First-principles data

1. Na4PbGe2Te6 (C2): r2SCAN+rVV10 energy above hull 0.0 meV/atom, cohesive energy 3.05 eV/atom, density 4.97 g/cm³, formation energy with spin-orbit coupling -0.660 eV/atom
2. Ca2BiScO6 (P2_1/c, no. 14): r2SCAN bulk modulus 146 GPa
3. Y2FeCoGe4 (Amm2, no. 38): r2SCAN volume 18.0 Å³ per atom
4. C16H17N3O3 (P-1, no. 2): r2SCAN with spin–orbit coupling r2SCAN gap with the coupling 3.52 eV
5. BaOsO5 (Imm2, no. 44): r2SCAN nearest neighbours (Os–O) 1.73 Å, nearest neighbours (Ba–O) 2.63 Å
6. Rb2SrCuF6 (I4/mmm, no. 139): r2SCAN theoretical least direct gap 1.26 eV
7. CsBaCuBr4 (P2_1/m, no. 11): r2SCAN+rVV10 electron density of states mass 0.40 m_e, effective density of conduction states at 300 K 6.3e+18 per cm³, distance to the next conduction band 0.55 eV, hole mass 4.9 m_e, hole density of states mass 7.5 m_e, effective density of valence states at 300 K 5.1e+20 per cm³
8. Rh5IrZn6 (Cmmm): r2SCAN states at the Fermi level 0.53 per eV per atom
9. Ba2IrAgC (P4/mmm, no. 123): r2SCAN states at the Fermi level per eV per atom of its element (Ba 5d) 0.67, states at the Fermi level per eV per atom of its element (Ir 5d) 0.34, states at the Fermi level per eV per atom of its element (Ag 4d) 0.016, states at the Fermi level per eV per atom of its element (C 2p) 0.36
10. Ca2Cu2Al (Immm, no. 71): r2SCAN states at the Fermi level per eV per atom of its element (Ca 3d) 0.35, states at the Fermi level per eV per atom of its element (Cu 3d) 0.082, states at the Fermi level per eV per atom of its element (Al 3p) 0.71
11. Ca4Y3ScTe8 (R-3m, no. 166): r2SCAN+rVV10 net moment 0.01 μB per atom
12. TlCrF4 (C2/c, no. 15): r2SCAN+U elastic constant (C46) -12.3 GPa
13. pyrite-type nickel fluoride: r2SCAN+U energy of formation -2.27 eV per atom [lab value: NiF2 (P42/mnm): formation enthalpy -159.5 kcal/mol (298 K)]
14. LaTa2O5N (Pc): HSE06 theoretical band gap 3.54 eV
15. Hf4AuAlN2 (P-6m2): r2SCAN colour CIELAB (L*) 76, colour CIELAB (a*) 2, colour CIELAB (b*) -1, colour CIELAB (C*) 2
16. Fe3NiRh2 (Cmmm, no. 65): r2SCAN states at the Fermi level per eV per atom of its element (Fe 3d) 0.96, states at the Fermi level per eV per atom of its element (Ni 3d) 0.78, states at the Fermi level per eV per atom of its element (Rh 4d) 0.35